Computed values

According to HSE, boron replacing silicon neighboring fluorine replacing carbon in 4H-silicon carbide (P63mc, hexagonal) (4H polytype, charge +1, spin 1/2, on the hexagonal site of Si and the quasi-cubic site of C, about C1 symmetry, nucleus: F with 2 Si at 1.83 to 1.85 Å, part of the defect, 2.57 Å from the atom with the most spin) (remark: this charge is never the stable one; in a test radical the isotropic part was over 25% off the all-electron value) has a smallest-magnitude ¹⁹F HFC tensor principal component of 1398 MHz, a principal fluorine-19 hyperfine coupling of intermediate magnitude of 1405 MHz, a principal fluorine-19 hyperfine coupling of greatest magnitude of 1555 MHz and an AFC^core(¹⁹F) of -3.28 MHz. At the HSE level, fluorine replacing oxygen neighboring yttrium replacing hafnium in ferroelectric orthorhombic hafnium oxide (charge -1, spin 1/2, on the O site with 3 Hf at a mean 2.10 Å, about C1 symmetry, nucleus: F with 2 Hf at 2.16 to 2.20 Å and 1 Y at 2.36 Å, part of the defect, 2.16 Å from the atom with the most spin) (remark: this charge is never the stable one; the electron may be partly the host's own; in a test radical the isotropic part was over 25% off the all-electron value) shows a smallest-magnitude ¹⁹F HFC tensor principal component of 3.49 MHz, a principal fluorine-19 hyperfine coupling of intermediate magnitude of -6.92 MHz, a principal fluorine-19 hyperfine coupling of greatest magnitude of -8.50 MHz and an AFC^core(¹⁹F) of -0.50 MHz.